Formula & Symmetry & System & Functional & Remark & Result \\
\hline
Al8SbAs7 & F-43m & interstitial Ru, an ordered alloy & HSE & a lower state may be missing; less sure for a partly filled d or f shell; this method missed its lab check & transition level above valence band (+2/+1) 0.31 eV; transition level below conduction band (+2/+1) 1.35 eV; transition level above valence band (+1/0) 0.81 eV; transition level below conduction band (+1/0) 0.85 eV \\
α-quartz SiO$_{2}$ & P3$_{2}$21 & C atom occupying a Si lattice site adjacent to a C atom occupying a Si lattice site (C$_\text{Si}$–C$_\text{Si}$), in its lowest form at each charge & r²SCAN & depends on the cell's size; the pair may not be bound; not checked against measurements & transition level above valence band (+1/0) 1.84 eV; pressure coefficient of the transition level's height above the valence band (+1/0) -230 meV/GPa; pressure coefficient of the transition level's depth below the conduction band (+1/0) 323 meV/GPa \\
Ga$_{3}$AlP$_{4}$ & P$\bar{4}$3m & Ge atom occupying a P lattice site (Ge$_\text{P}$), an ordered alloy & DD-RSH-CAM & this method missed its lab check & transition level above valence band (+1/0) 0.28 eV; transition level below conduction band (+1/0) 2.10 eV; transition level above valence band (0/-1) 0.57 eV; transition level below conduction band (0/-1) 1.81 eV \\
GaN & - & Ga vacancy adjacent to a P atom occupying a N lattice site (V$_\text{Ga}$–P$_\text{N}$), net spin 1 μB at charge 0 and 0 μB at charge -1 & r²SCAN & the same atoms are lower as another defect; it has rearranged away from the named sites; one charge would lose its carrier to a band; this method missed its lab check & transition level above valence band (0/-1) 2.69 eV; transition level below conduction band (0/-1) -0.33 eV \\
B-Ta$_{2}$O$_{5}$ & - & Hf atom occupying a Ta lattice site (Hf$_\text{Ta}$) & HSE & spin-orbit coupling matters here, and is left out; less sure for a partly filled d or f shell; the host's gap is unsure & transition level above valence band (+1/-1) 0.90 eV; transition level below conduction band (+1/-1) 3.85 eV \\
interstitial O in amorphous In-Ga oxide (In:Ga = 1:5) & - & at a site where it rests at charge 0 as a peroxide ion, with O bonded to Ga at 1.86 Å, Ga at 2.35 Å, and O bonded to Ga at 2.04 Å, Ga at 2.19 Å, In at 2.32 Å & HSE & a learned potential made the glass; not checked against measurements, and a related check on crystals missed; one site in one model; includes a lasting rearrangement of the glass & transition level above valence band (0/-2) 1.90 eV \\
InAl$_{3}$As$_{4}$ & P$\bar{4}$3m & Ba atom occupying an Al lattice site (Ba$_\text{Al}$), an ordered alloy & DD-RSH-CAM & this method missed its lab check & transition level above valence band (+1/0) 0.31 eV; transition level below conduction band (+1/0) 1.95 eV; transition level above valence band (0/-1) 0.91 eV; transition level below conduction band (0/-1) 1.35 eV \\
C & Fd$\bar{3}$m & divacancy (V2) (V$_\text{C}$–V$_\text{C}$), net spin 2 μB at charge 0 and 1 μB at charge -1 & HSE & the spin is unsure; may be a broken-symmetry spin state & transition level above valence band (0/-1) 2.33 eV; transition level below conduction band (0/-1) 2.97 eV \\
monolayer 1T-PtSe$_{2}$ (free-standing) containing NO_Se & - & - & r²SCAN+rVV10 & depends on the cell's size; such values missed their lab check & transition level above valence band (0/-1) 1.32 eV; transition level below conduction band (0/-1) 0.26 eV; transition level relative to the vacuum level (0/-1) -4.63 eV \\
B interstitial impurity inside a free-standing octahedral (1T) HfS$_{2}$ monolayer & - & - & dielectric-dependent range-separated hybrid r²SCAN & the same atoms are lower as another defect; such values missed their lab check & transition level above valence band (+2/+1) 1.24 eV; transition level below conduction band (+2/+1) 1.82 eV; transition level relative to the vacuum level (+2/+1) -6.26 eV \\
4H-SiC & P63mc & Ti on Si's site next to interstitial H, on the quasi-cubic site of Si, net spin 0 μB at charge +1 and 1 μB at charge 0 & HISS & one charge is never the lowest (negative U); this method missed its lab check & transition level above valence band (+1/0) 2.20 eV; transition level below conduction band (+1/0) 1.48 eV \\
interstitial Mn atom in amorphous hydrogenated silicon nitride, a-SiN:H, containing 20 at.% H & - & mean over cells' lowest sites & PBEsol on r²SCAN geometries & not checked against measurements; the glass is a bond-switching model; the guest binds to a flaw of the glass in some cells; inside a band & transition level above valence band (+3/+2) -0.27 eV \\
anatase TiO$_{2}$ & I4$_{1}$/amd & Cu atom occupying a Ti lattice site (Cu$_\text{Ti}$), net spin 4 μB at charge +1 and 3 μB at charge 0 & HSE & the same atoms are lower as another defect; the host itself traps this carrier about as well & transition level above valence band (+1/0) 0.80 eV; transition level below conduction band (+1/0) 2.88 eV \\
zinc blende CdS & - & Pd interstitial (Pd$_\text{i}$) & r²SCAN with HSE06 band edges & a lower state may be missing; less sure for a partly filled d or f shell & transition level above valence band (+1/0) 0.95 eV; transition level below conduction band (+1/0) 1.15 eV \\
atomic gold adsorbed on suspended monolayer 2H-WSe$_{2}$ subjected to 4% equibiaxial tension & - & - & r²SCAN+rVV10+SOC & such values missed their lab check & transition level above valence band (+1/0) -0.05 eV; transition level below conduction band (+1/0) 1.02 eV; transition level relative to the vacuum level (+1/0) -5.32 eV; transition level above valence band (0/-1) 1.19 eV; transition level below conduction band (0/-1) -0.23 eV; transition level relative to the vacuum level (0/-1) -4.07 eV \\
A-La$_{2}$O$_{3}$ & - & Sb atom occupying a La lattice site (Sb$_\text{La}$), net spin 1 μB at charge -1 and 0 μB at charge -2, in a metastable form at charge -1 & HISS & one charge is never the lowest (negative U); this method missed its lab check & transition level above valence band (-1/-2) 3.77 eV; transition level below conduction band (-1/-2) 2.12 eV \\